When a substitutional Ta impurity at the Zr site adjacent to a substitutional Mg impurity at the Zr site in monoclinic zirconium oxide in P21/c, no. 14 (charge -2, spin 1/2, about C1 symmetry, nucleus: Zr with 7 O at 1.98 to 2.37 Å, 3.87 Å from the atom with the most spin) is calculated with DD-PBE0 on HSE06 geometries (remark: hardly checked against measurements for such a metal; the isotropic part lacks core polarization), the axial ⁹¹Zr hyperfine coupling b (A∥ = a + 2b) is 1.24 MHz.

We ran PBEsol on HSE06 geometries on Ti on Hf's site next to interstitial H in HfZrO4 in Pc (polar orthorhombic phase, Hf and Zr in alternate (001) planes, charge -3, spin 1, about C1 symmetry, nucleus: Zr with 7 O at 2.07 to 2.34 Å, 3.4 Å from the atom with the most spin) (remark: hardly checked against measurements for such a metal; the isotropic part lacks core polarization) and found that its axial ⁹¹Zr hyperfine coupling b (A∥ = a + 2b) is -0.69 MHz.